| formula | symmetry | theory | mean atomic volume [Å³/atom] |
|---|---|---|---|
| defect chalcopyrite ZnGa2Te4 | I-4 | HSE06 | 31.0 |
| Ba4GeP4 | P-43n | r2SCAN+rVV10 | 31.2 |
| MgSnO3 (magnesium tin oxide) | Pnma | HSE06 | 10.9 |
| ScBr (scandium bromide) | R-3m | r2SCAN+rVV10 | 25.8 |
| Na2CuGaO4 (sodium copper gallium oxide) | P2/m | r2SCAN+U | 10.1 |
| CsSrLaF6 (cesium strontium lanthanum fluoride) | I4mm | PBE0 | 19.1 |
| AgIn2PSe2 | I-4m2 | r2SCAN+rVV10 | 26.9 |
| Sc4O5 | I4/m | r²SCAN | 11.6 |